First-principles data

| Crystal | Symmetry | Case | Theory | Result |
|---|---|---|---|---|
| VMoSe₃Te | P3m1 | Sb atom occupying a vanadium lattice site, 1 out of 4 | rev-vdW-DF2 | density of states within about 0.4 eV of the Fermi energy 0.403 states/eV per atom; degree of spin polarisation around E_F 2.76 %; total magnetization of the cell 2.818 μB; highest spin magnetic moment among all atomic sites 0.963 μB |
| Rh6NiAl5 | Cmmm | (010) surface, 6.3 Å film | DFT (PBEsol) | E_surf 2.25 J/m2 |
| Sc₂Co₃Ga intermetallic | R3̄m | Er atom occupying a Sc lattice site, 1 out of 8 | DFT (PBEsol) | lattice constant a 4.990 Å; lattice parameter c 11.50 Å; mean dopant-site bond length (CN = 16) 2.936 Å; change in cell volume per atom 1.190 % |
| W₂SeTe₃ | - | neutral W-site vacancy (next to 2 Se, 4 Te and 2 W) in a sheet, 36-site supercell, all Δμ = 0 relative to the elemental phases | r2SCAN meta-GGA | formation enthalpy 2.19 eV |